First-principles data

r²SCAN+rVV10 run on Mg2In2Bi3 (P-1) finished: reflectance at a wavelength of 450 nm = 62 %, reflectance at a wavelength of 550 nm = 65 %, reflectance at a wavelength of 633 nm = 64 %, reflectance at a wavelength of 650 nm = 65 %
r²SCAN+U run on MgVSi2O6 (C2/c) finished: slope of Eg versus pressure = 29.3 meV/GPa, theoretical ∂Eg/∂(ln V) = -3.85 eV, theoretical slope of the minimum direct gap vs. ln(V/V0) = -3.97 eV, d ln M/d ln V = 0.03, K = 131 GPa
DFT-r2SCAN run on CuCoAlSe4 (P4122) finished: C11 = 129 GPa, C12 = 68.6 GPa, C13 = 67.2 GPa, C33 = 127 GPa, C44 = 32.7 GPa, C66 = 30.2 GPa
DFT-r2SCAN run on NiCu14Au (Amm2) finished: E_f = 0.0 eV per atom